Calculated properties

When AlCl3 (aluminum trichloride) (space group #12) (at a pressure of 1 GPa) is calculated with HSE06@PBE, the calculated energy gap is 6.5 eV.
We ran DFT (r2SCAN) on Fe2CoPd (space group #123) (+4.5% shear, axes [100] and [001]) and found that its density of states within about 0.2 eV of the Fermi energy is 0.758 states/eV per atom, its mean Fermi velocity ⟨v_F⟩ is 3.599 10⁵ m/s, its spin polarisation near the Fermi level is -67.63 %, its maximum local spin moment is 3.161 Bohr magnetons, its elastic strain energy is 8.119 meV atom⁻¹ and its τ is 4.571 GPa.
When CuBiO2 (space group R-3m) is calculated with DFT (PBE), the E_f is -0.5 eV per atom.
We ran DFT (LDA) on SnGe7 (space group P-43m) (on the lattice of SnSi7) and found that its longitudinal sound speed in the polycrystalline material is 5.319 km s⁻¹, its isotropic aggregate V_S is 2.938 km s⁻¹ and its Debye temperature derived from elastic moduli is 353.3 K.
When γ-TiAl (space group P4/mmm) is calculated with WC, the Debye temperature derived from elastic moduli is 557.6 K.
We ran DFT (r2SCAN) on TiTaO4 (space group #113) (under biaxial strain of -2.25% in the (001) plane) and found that its net spin moment is 0.2 μB per atom.
When Pt3Cd3Sn2 (space group Pm) (+3% uniaxial strain along [001]) is calculated with DFT (PBEsol) (remark: doubtful), the lattice parameter c is 6.441 Å and the largest Sn–ligand distance in the first coordination shell is 2.963 Å.
We ran DFT (PBEsol) on CaC2-type barium dioxide (+3% axial strain along [110] at fixed cross-section) and found that its axial stress under uniaxial loading (tensile positive) is 3.922 GPa.